First-principles data

Y3PtNi8 (Cm), neutral Y vacancy (next to 12 Ni, 1 Pt and 3 Y), 36-atom cell, from the pure elements by MS1 (remark: doubtful: it includes the strain energy of another functional's geometry) → defect formation energy 2.8 eV
C2N3Sc8 (C2/m, #12) by PET-OMAD-S (machine-learned potential) → shear modulus (Hill average) 69.39 GPa, Young's modulus (Hill average) 171.9 GPa, Poisson's ratio (Hill average) 0.239, longitudinal speed of sound in a polycrystal 7.387 km/s, transverse speed of sound in a polycrystal 4.329 km/s, elastic Debye temperature 583.5 K
AuCo3Cu4Ru (Imm2, #44) by DFT-PBEsol → volume 12 Å³/atom
Mg3Y (Pm-3m, #221), V(Y)^{×} center, supercell size: 32 atoms by LAK (remark: doubtful) → density of states within about 0.4 eV of the Fermi level 0.673 states/eV per atom
anti-K2NiF4-type Bi2Ca4O, Se(Bi) center, site fraction 1/10 by DFT-PBEsol → computed widest gap near the Fermi level 0.896 eV, computed gap between filled and empty levels 0.000 eV
CaInCl3 (Cmcm), Zn substituting for In, 1 in 6 by r²SCAN+rVV10 (remark: doubtful: the result may have an error that comes from the set-up or the analysis) → mean distance from the doped site to its 8 nearest neighbours 3.245 Å
HHgI (P1, #1) by r²SCAN+D3(BJ) (remark: doubtful) → hole mass (harmonic mean over directions) 3.207 m_e
MgO3Sn2 (Pmm2, #25), two-dimensional crystal, 2-layer stack by HSE06+D3 (remark: doubtful) → ionization energy 3.6 eV
Cl2H3Rb5 (C2/m, #12), (010) face, 6.5-Å-thick slab by HSE12s (remark: doubtful: the cells may differ in a second way, such as a distortion that only some of them made, so their differences needn't come from the stated change) → computed smallest direct gap 3.366 eV
CuSiY (P-6m2, #187), (11-20) face, 8.1-Å-thick slab by DFT-PBEsol → computed band gap 0.0 eV
aluminum monoxycarbide (Al2CO) (I-42d, #122), (110) face, 9.4-Å-thick slab by LAK → electron affinity 3.5 eV
Ag5Se (P-62m, #189) by DFT-r2SCAN → density of states within about 0.2 eV of the Fermi level 0.186 states/eV per atom